Calculated properties

bare TiN(100), reaction MoCl5 → MoCl4* + Cl* at a full inhibitor layer of CF3COOH (bound by CF3COOH → C2O2F3* + ½ H2; 5.6 per nm²), less one molecule per cell,, 1.78 nm² cell by r²SCAN+rVV10 (remark: not checked against measurements) → transition-state energy relative to the separated reactants -1.77 eV, ΔE_TS = E_TS(with inhibitor) − E_TS(without inhibitor), best site on each surface 3.86 eV, reaction energy to the adsorbed products, relative to the separated reactants -1.79 eV